DFT results

When 1L-SnSb2Te4/1L-MoSe2 is calculated with HSE06 with r2SCAN's spin-orbit shift, the computed Eg(bottom layer) is 1.79 eV and the computed Eg(top layer) is 0.585 eV.